DFT results

Crystal, Symmetry, Case, Functional, Remark, Result
In2Se, P-3m1, "(0001) surface, 11.1 Å film", DFT (LDA), -, N(E) within ~0.2 eV of EF 0.425 states/eV per atom
(010) intermetallic Ti3W4 surface, Fmm2, 11.3 Å thick film, AM05, -, N(E) within ~0.2 eV of EF 1.251 states/eV per atom
(11-20) intermetallic SrCaNi3 surface, P3m1, 6.0 Å thick film, DFT-r2SCAN, -, N(E) within ~0.2 eV of EF 0.768 states/eV per atom; spin polarization near the Fermi level -29.74 %; largest single-site spin moment (m_max) 0.621 μ_B
strontium magnesium zinc germanide SrMgZn2Ge2, P-3m1, "(11-20)-oriented surface, 4.3 Å thick film", DFT (LDA), -, N(E) within ~0.2 eV of EF 0.225 states/eV per atom
yttrium niobium nitride YNbN2, Pnma, "(010)-oriented surface, 4.9 Å thick film", DFT-r2SCAN, -, N(E) within ~0.2 eV of EF 0.526 states/eV per atom
(001) intermetallic NiCu surface, C2/m, 7.7 Å thick film, DFT-PBEsol, -, N(E) within ~0.2 eV of EF 1.229 states/eV per atom; spin polarization near the Fermi level -36.56 %; largest single-site spin moment (m_max) 0.263 μ_B
palladium silver boride Pd6Ag2B, Fm-3m, -, MGGAC, -, N(E) within ~0.2 eV of EF 0.328 states/eV per atom
Ti3In2, -, "(10-11) film, about 8 Å thick ({411} on the underlying cubic axes), with Tl for the outermost In", DFT-r2SCAN, -, N(E) within ~0.2 eV of EF 0.654 states/eV per atom; spin polarization near the Fermi level 8.43 %; largest single-site spin moment (m_max) 0.904 μ_B
palladium zirconium arsenide PdZrAs2, P4/nmm, "(100)-oriented surface, 3.9 Å thick film", DFT-PBEsol, doubtful, N(E) within ~0.2 eV of EF 0.390 states/eV per atom
intermetallic Pu2Pd2In, P4/mbm, -, DFT (LDA), not the ground state, N(E) within ~0.2 eV of EF 3.459 states/eV per atom; spin polarization near the Fermi level 82.40 %; largest single-site spin moment (m_max) 4.753 μ_B
(110) intermetallic SrPt2In3 surface, Cmcm, 13.5 Å thick film, DFT-r2SCAN, -, N(E) within ~0.2 eV of EF 0.471 states/eV per atom
(110) intermetallic CaNiIn4 surface, Cmcm, 12.7 Å thick film, r²SCAN+rVV10, -, N(E) within ~0.2 eV of EF 0.446 states/eV per atom
(100) intermetallic Ta4W3Mo4 surface, C2/m, 14.3 Å thick film, SG4, -, N(E) within ~0.2 eV of EF 0.789 states/eV per atom
(11-20) intermetallic AgCu3Ni2Sn2 surface, R-3m, 8.6 Å thick film, DFT-r2SCAN, -, N(E) within ~0.2 eV of EF 0.435 states/eV per atom
(001) intermetallic RuRh2 surface, I4/mmm, 5.7 Å thick film, DFT-r2SCAN, -, N(E) within ~0.2 eV of EF 1.279 states/eV per atom
(110) intermetallic MgInSnBi surface, P4mm, 7.3 Å thick film, MGGAC, -, N(E) within ~0.2 eV of EF 0.531 states/eV per atom